First-principles data

1. Ir3Y (space group C2/m), (100) surface plane, 8.6 Å film: HSE06 (remark: doubtful: it includes the strain energy of another functional's geometry) surface energy per unit area 2.1 J/m2
2. zircon-type scandium orthovanadate, (110) surface plane, 12.0 Å film: PBEsol surface energy per unit area 0.8 J/m2
3. BiFr3 (space group Fm-3m), (110) surface plane, 13.3 Å film: PBEsol surface energy per unit area 0.1 J/m2
4. Al2MnTi (space group P4/mmm), (110) surface plane, 7.8 Å film: SOGGA (remark: doubtful: it includes the strain energy of another functional's geometry) surface energy per unit area 2.1 J/m2
5. Rb2PbO3 (space group Pnma), (110) surface, 7.9 Å film: MACE-MPA-0+D3(BJ) (machine-learned potential) surface energy per unit area 0.6 J/m2
6. Ru3Ir2Co (space group P-3m1), (10-10) surface, 9.2 Å film: LDA (remark: doubtful: it includes the strain energy of another functional's geometry) surface energy per unit area 3.6 J/m2
7. hexagonal La2O3 (space group P-3m1), (10-11) surface, 11.8 Å film: HSE06 surface energy per unit area 1.2 J/m2
8. ScSbTe (space group Pnma), (100) surface plane, 15.0 Å film: PET-OMAD-S (machine-learned potential) surface energy per unit area 0.9 J/m2
9. NiRhBa2 (space group R3m), (11-20) surface plane, 8.5 Å film: HSE06 (remark: doubtful: it includes the strain energy of another functional's geometry) surface energy per unit area 0.4 J/m2
10. Mo4V (space group C2/m), (001) surface plane, 8.0 Å film: LDA (remark: doubtful: it includes the strain energy of another functional's geometry) surface energy per unit area 3.6 J/m2
11. ZnCu2Sr2 (space group Immm), (100) surface plane, 4.2 Å film: LDA (remark: doubtful: it includes the strain energy of another functional's geometry) surface energy per unit area 0.7 J/m2
12. Au6PdMg (space group I4/mmm), (100) surface plane, 6.0 Å film: HSE06 (remark: doubtful: it includes the strain energy of another functional's geometry) surface energy per unit area 1.1 J/m2
13. CuAgW (space group I4mm), (110) surface plane, 13.5 Å film: HSE06 (remark: doubtful: it includes the strain energy of another functional's geometry) surface energy per unit area 1.9 J/m2
14. Al5CuCo2Ru2 (space group P4/mmm), (110) surface plane, 4.2 Å film: PBEsol surface energy per unit area 2.3 J/m2
15. ZnSr2NAs (space group P21/m), (100) surface plane, 6.5 Å film: PET-OMAD-S (machine-learned potential) surface energy per unit area 0.6 J/m2
16. dilithium oxide (space group P42/mnm), (101) surface plane, 12.4 Å film: MACE-MPA-0 (machine-learned potential) surface energy per unit area 0.8 J/m2
17. Ir2TaTi (space group P4/mmm), (110) surface plane, 8.2 Å film: PBEsol surface energy per unit area 2.8 J/m2
18. hafnium dioxide (space group C2/m), (100) surface plane, 7.7 Å film: PBEsol surface energy per unit area 1.1 J/m2
19. Ti3C2O (space group C2/m), (010) surface plane, 9.1 Å film: CHGNet 0.3.0 (machine-learned potential) surface energy per unit area 1.5 J/m2
20. Cu2Ni3Co (space group P4mm), (110) surface plane, 3.5 Å film: HSE06 (remark: doubtful: it includes the strain energy of another functional's geometry) surface energy per unit area 1.4 J/m2
21. MnCuSrGe2 (space group I-4m2), (100) surface plane, 4.2 Å film: HISS (remark: doubtful: it includes the strain energy of another functional's geometry) surface energy per unit area 1.0 J/m2
22. ε1-Cu3Ge (space group Pmmn), (100) surface, 8.3 Å film: PET-OMat-S (machine-learned potential) surface energy per unit area 0.9 J/m2
23. SnZrO4 (space group C2/c), (001) surface plane, 5.7 Å film: r2SCAN surface energy per unit area 1.7 J/m2
24. CuNi2Co (space group P4/mmm), (110) surface plane, 7.0 Å film: r2SCAN surface energy per unit area 2.3 J/m2